We ran LAK on r2SCAN geometries on a Ga atom (bonded to 4 O; 3.03 Å from the defect) at interstitial H (charge -1; as a hydroxyl; nearest metals Zn at 2.6 Å, In at 2.7 Å, In at 2.7 Å, Ga at 3.0 Å and Ga at 3.3 Å) in amorphous InGaZnO4 with a low mass density of 5.24 g cm⁻³ (remark: such values missed their lab check; a learned potential made the glass; metals trap two of the electrons, and in HSE06 such forms are almost never as stable as charge +1; includes a lasting rearrangement of the glass) and found that its quadrupole coupling C_Q of ⁷¹Ga is 21.5 MHz. When interstitial oxygen in amorphous indium zinc oxide (In:Zn = 5:1) (at a site where it rests at charge 0 as a peroxide ion, with O bonded to In at 2.24 Å, In at 2.26 Å, In at 2.48 Å, and O bonded to Zn at 1.99 Å, In at 2.16 Å, In at 2.47 Å, Fermi level at the conduction band minimum, against ½O2) is calculated with HSE06 (relaxed in HSE06) (remark: a learned potential made the glass; not checked against measurements, and a related check on crystals missed; one site in one model), the formation energy (charge 0) is 0.66 eV and the formation energy (charge -2) is -0.54 eV. We ran ωB97M-V//ωB97X-D3(BJ) on gaseous MnO3Cl (name: chlorotrioxomanganese) and found that its change in the anion's energy on relaxing from the neutral's geometry is -0.26 eV. We ran transition-state theory on r2SCAN+rVV10 on the reaction [C5H7O2]* + HfCp(NMe2)3 → NMe2* + [C5H7O2]Hf(C5H5)(NMe2)2 (HfCp(NMe2)3 = (cyclopentadienyl)tris(dimethylamido)hafnium) at a full inhibitor layer of acetylacetone (enol) (bound by Hacac + NH2* → C5H7O2* + NH3; 3.4 per nm²), less one molecule per cell, on amorphous Si3N4 with 4.3×10¹⁴ cm⁻² NH2 and 4.3×10¹⁴ cm⁻² NH (in-plane cell area 1.16 nm², pressure of the gas 10 Pa) (remark: not checked against measurements; from a constrained structure, not a true saddle; its edge-sharing tetrahedra may be unusually reactive; one patch of a glass that a learned potential made; the slab has a lower form; with estimated vibrations) and found that its log10 of the prefactor of the reaction from the adsorbed state in s⁻¹ (250 °C) is 11.0 and its log10 of the rate constant of the reaction from the adsorbed state in s⁻¹ (250 °C) is -30.5.